Simulation summary

Al8Sb3P5 (C2) by mBEEF (remark: doubtful: it includes the strain energy of another functional's geometry) → energy of mixing from AlP and AlSb in the P42/mnm structure 79.09 meV/atom